Calculated properties

When Ir5Al7 [P3m1] is calculated with GGA-PBEsol, the DOS near E_F (about ±0.4 eV) is 0.512 states/eV per atom.